DFT results

compound; space group; system; method; remark; result
Sb2SeTe2; -; sheet, -3% biaxial strain in its plane; PBE+D3(BJ); doubtful; E_vac − E_CBM 3.65 eV
perovskite-type Mn4C; Pm-3m; ε_biax = -3% in the (111) plane; optB86b-vdW; doubtful; "density of electronic states g(E) within roughly 0.2 eV on either side of the Fermi level 0.843 states/eV per atom; degree of spin polarisation around EF 49.69 %; maximum site-projected spin moment 2.993 μ_B; E_strain 26.94 meV/atom; half-trace of the in-plane stress tensor (compression negative) -14.13 GPa"
orthorhombic Sr2ZnBi2; Ibam; -; optB86b-vdW; -; density of electronic states g(E) within roughly 0.2 eV on either side of the Fermi level 0.084 states/eV per atom
GeZrO3; Pnma; -; MACE-MPA-0 (machine-learned potential); -; "arithmetic mean of the Voigt and Reuss shear moduli 47.50 GPa; Young's modulus (Voigt–Reuss–Hill average) 127.2 GPa; ν (Hill average) 0.339; aggregate compressional wave velocity VP 5.989 km/s; polycrystalline transverse sound velocity 2.956 km/s; θD^el 420.8 K"
tetragonal Sc2BC2; I4/mmm; -; PBE; -; cell volume per atom 11.9 Å^3/atom
cubic FeCr2Te4; Fd-3m; -; MACE-MPA-0 (machine-learned potential); -; E_form -0.10 eV atom⁻¹
HoNiSb; F-43m; -; MACE-MPA-0 (machine-learned potential); -; lowest zone-centre optic mode frequency (negative when imaginary) 148.1 cm⁻¹
Ru2PtAg; P3m1; at 12 GPa; r2SCAN; -; "unit-cell parameter a 2.710 Å; unit-cell parameter c 26.77 Å; theoretical density 14.77 g cm⁻³; mean nearest-neighbour (NN) spacing 2.638 Å; shortest Ag nearest-neighbour distance 2.710 Å; longest Ag–X distance (X = first-shell neighbor) 2.848 Å"
orthorhombic CaSnHf2O6; Amm2; -; PBEsol; -; cell volume per atom 13.4 Å^3/atom
trigonal ScGa3Al2N6; P3m1; at p = 2 GPa; HSE03; -; computed VBM–CBM gap 3.57 eV
ZrTiCu2; Cm; +0.5% uniaxial strain along [001]; MACE-MPA-0 (machine-learned potential); -; cell volume per atom 16.1 Å^3/atom
trigonal Cd4Zn2SSe5; P3m1; ε_biax = -1.5% in the (0001) plane; HSE06@PBE; -; computed VBM–CBM gap 1.45 eV
rhombohedral Sc2GaAlS6; R3; +2% uniaxial deformation along [0001], cell otherwise fixed; PBEsol; -; "mean nearest-neighbour (NN) spacing 2.417 Å; shortest Ga nearest-neighbour distance 2.387 Å; longest Ga–X distance (X = first-shell neighbor) 2.669 Å"
rhombohedral CaTiNP; R3m; -; PBEsol; -; "density of electronic states g(E) within roughly 0.2 eV on either side of the Fermi level 0.250 states/eV per atom; mean Fermi velocity ⟨vF⟩ 5.133 10⁵ m/s"
trigonal Ti3ReS7Te; P3m1; -; rVV10; -; cell volume per atom 20.0 Å^3/atom
monoclinic CoAl; Cm; -; rev-vdW-DF2; -; magnetic moment 0.07 μ_B/atom